Computed values

At the MS2 level, PbCl2F (#139) (remark: doubtful: it includes the strain energy of another functional's geometry) shows a ΔEf of -1.23 eV atom⁻¹.
According to PET-OMat-S (machine-learned potential), ZrSi2C3 (#44) has a ΔEf of -0.07 eV atom⁻¹.